Relaxed structures from a DFT study of gaseous Y(NH2)(NMe2)2; name: amidobis(dimethylamido)yttrium

They can include metastable forms and fragments. An ion may have rearranged or come apart. Learned potentials proposed many of the starting structures.

The neutral form of Y(NH2)(NMe2)2 (4 C, 14 H, 3 N and 1 Y atoms, singlet), relaxed in ωB97X-D3(BJ):
22
pbc="F F F"
Y -0.713 0.278 0.045
N -2.732 1.057 0.175
H -3.478 0.942 -0.502
H -3.126 1.614 0.926
C 1.094 -1.54 -2.014
N -0.151 -0.893 -1.667
C -1.17 -1.095 -2.678
H 0.982 -2.639 -2.13
H 1.519 -1.16 -2.966
H 1.852 -1.371 -1.229
H -1.42 -2.166 -2.826
H -2.11 -0.584 -2.392
H -0.876 -0.692 -3.67
C 2.051 0.302 1.82
N 0.672 0.693 1.635
C 0.181 1.498 2.735
H 2.201 -0.302 2.739
H 2.733 1.175 1.896
H 2.399 -0.309 0.968
H -0.876 1.786 2.566
H 0.752 2.441 2.865
H 0.216 0.963 3.707

The cation of Y(NH2)(NMe2)2 (4 C, 14 H, 3 N and 1 Y atoms, charge +1, doublet), relaxed in ωB97X-D3(BJ):
22
pbc="F F F"
Y -1.024 -0.748 0.821
N -2.957 0.043 0.595
H -3.772 -0.324 0.115
H -3.248 0.927 1.002
C 0.994 -1.782 -1.819
N -0.148 -1.014 -1.394
C -0.697 -0.149 -2.411
H 0.798 -2.288 -2.781
H 1.849 -1.098 -1.983
H 1.283 -2.526 -1.063
H -1.085 -0.76 -3.248
H -1.51 0.467 -2.004
H 0.095 0.5 -2.828
C 1.632 -0.058 1.663
N 0.338 0.602 1.597
C 0.364 1.971 2.081
H 2.035 -0.11 2.691
H 2.395 0.425 1.023
H 1.558 -1.115 1.307
H -0.64 2.417 2.011
H 1.055 2.598 1.488
H 0.687 2.023 3.137

The anion of Y(NH2)(NMe2)2 (4 C, 14 H, 3 N and 1 Y atoms, charge -1, doublet), relaxed in ωB97X-D3(BJ):
22
pbc="F F F"
Y -0.914 -0.721 0.659
N -2.903 0.188 0.458
H -3.582 0.324 1.2
H -3.35 0.49 -0.401
C 1.056 -0.506 -1.993
N -0.133 -1.013 -1.365
C -0.95 -1.758 -2.288
H 1.715 -1.314 -2.39
H 0.835 0.164 -2.858
H 1.654 0.081 -1.275
H -0.435 -2.655 -2.703
H -1.869 -2.126 -1.791
H -1.282 -1.151 -3.164
C 0.308 1.95 2.222
N 0.479 0.64 1.656
C 1.851 0.206 1.711
H 0.914 2.728 1.701
H 0.601 1.999 3.298
H -0.748 2.262 2.154
H 1.961 -0.805 1.271
H 2.249 0.14 2.75
H 2.544 0.876 1.148

The neutral form of Y(NH2)(NMe2) (2 C, 8 H, 2 N and 1 Y atoms, doublet), relaxed in ωB97X-D3(BJ):
13
pbc="F F F"
Y -1.148 -0.853 1.235
N -2.033 -2.312 -0.036
H -2.728 -2.998 0.244
H -1.859 -2.471 -1.023
C 0.962 1.468 1.038
N 0.274 0.42 0.305
C 0.685 0.377 -1.086
H 2.062 1.326 1.041
H 0.761 2.475 0.62
H 0.636 1.487 2.096
H 0.15 -0.425 -1.625
H 0.47 1.328 -1.614
H 1.77 0.18 -1.195

The cation of Y(NH2)(NMe2) (2 C, 8 H, 2 N and 1 Y atoms, charge +1, singlet), relaxed in ωB97X-D3(BJ):
13
pbc="F F F"
Y -0.816 -0.896 1.341
N -0.963 -2.767 0.47
H -1.349 -3.641 0.815
H -0.622 -2.962 -0.468
C 0.153 1.715 0.793
N 0.078 0.439 0.092
C 0.643 0.471 -1.249
H 1.193 2.058 0.942
H -0.408 2.517 0.28
H -0.293 1.635 1.817
H 0.555 -0.519 -1.72
H 0.116 1.202 -1.887
H 1.712 0.746 -1.226

The anion of Y(NH2)(NMe2) (2 C, 8 H, 2 N and 1 Y atoms, charge -1, singlet), relaxed in ωB97X-D3(BJ):
13
pbc="F F F"
Y -1.403 -1.342 0.332
N -2.409 -0.28 1.933
H -3.226 -0.663 2.405
H -2.219 0.617 2.366
C 0.78 1.03 0.019
N 0.329 -0.256 -0.462
C 1.176 -0.723 -1.537
H 1.822 0.999 0.413
H 0.764 1.814 -0.772
H 0.135 1.389 0.843
H 0.834 -1.708 -1.907
H 1.179 -0.032 -2.41
H 2.237 -0.846 -1.222
